Simulation summary

DFT-PBEsol gives In3GaAl2Sb6 (space group Cm) a shortest center-to-vertex distance in the Ga coordination polyhedron of 2.648 Å and a distance from Ga to its farthest first-shell neighbor of 2.705 Å.
PBE+D3(BJ) predicts that MoSeTe (space group P6̄m2, No. 187) has an atomic volume of 21.8 A^3/atom.
WC predicts that FeCl₂ (space group C2/m, No. 12) (+1.5% [010] uniaxial strain, lateral dimensions fixed) (remark: not the ground state) has a maximum spin magnetic moment on a single atom of 3.471 μ_B. In experiments on unstrained FeCl2 (hexagonal, R-3m), the ordered moment is 4.4 μB (for Fe, neutron diffraction).
vdW-DF gives MgCdGe₂P₄ (space group I4̄, No. 82) (-2.4% biaxial strain parallel to (001)) (remark: doubtful) an average electron effective mass of 0.15 m_0.